Within r²SCAN+U, Ca3Mo2O7 [Cc] is found to have a calculated density of 4.62 g cm⁻³ and a decomposition energy (negative if stable) of 10 meV/atom.

Within DFT-r2SCAN, Cs2CoN [I4/mcm] is found to have a calculated density of 3.89 g cm⁻³, a decomposition energy (negative if stable) of 123 meV/atom, a cohesive energy (E_coh) of 2.68 eV atom⁻¹ and a total DOS at the Fermi energy of 0.29 per eV per atom.

CoHfSnO6 [Pna21] was studied in r²SCAN+U+rVV10, where its calculated density equals 7.79 g cm⁻³ and its decomposition energy (negative if stable) equals 136 meV/atom.

Ag4ZnS3 [P2_1] was studied in r²SCAN+rVV10, where its calculated density equals 6.59 g cm⁻³, its decomposition energy (negative if stable) equals 45 meV/atom and its cohesive energy (E_coh) equals 3.23 eV atom⁻¹.

Within r²SCAN+U+rVV10, CoMoF7 [Imma] is found to have a calculated density of 3.60 g cm⁻³ and a decomposition energy (negative if stable) of 33 meV/atom.

Co3Cu5Be2 [P4/mmm] was studied in DFT-r2SCAN, where its calculated density equals 8.22 g cm⁻³, its cohesive energy (E_coh) equals 4.15 eV atom⁻¹ and its total DOS at the Fermi energy equals 0.495 per eV per atom.

Within r²SCAN+U, CaCu2(BO3)2 [I-42m] is found to have a calculated density of 3.77 g cm⁻³.

Sr3PtN2S2 [Pm] was studied in DFT-r2SCAN, where its calculated density equals 4.72 g cm⁻³, its decomposition energy (negative if stable) equals 76 meV/atom, its cohesive energy (E_coh) equals 4.79 eV atom⁻¹ and its total DOS at the Fermi energy equals 0.12 per eV per atom.

MnIrB [Pnma] was studied in DFT-r2SCAN, where its calculated density equals 12.31 g cm⁻³, its decomposition energy (negative if stable) equals -28 meV/atom, its cohesive energy (E_coh) equals 5.96 eV atom⁻¹ and its total DOS at the Fermi energy equals 0.29 per eV per atom.

Ho8Ir24B5 [R-3m] was studied in DFT-r2SCAN, where its calculated density equals 17.90 g cm⁻³, its decomposition energy (negative if stable) equals -5 meV/atom and its total DOS at the Fermi energy equals 0.34 per eV per atom.

CoI2O8 [Ama2] was studied in r²SCAN+U, where its calculated density equals 4.88 g cm⁻³ and its decomposition energy (negative if stable) equals 197 meV/atom.

Within r²SCAN+rVV10, Sc4As2S3 [C2/m] is found to have a calculated density of 3.78 g cm⁻³, a decomposition energy (negative if stable) of 16 meV/atom and a total DOS at the Fermi energy of 0.06 per eV per atom.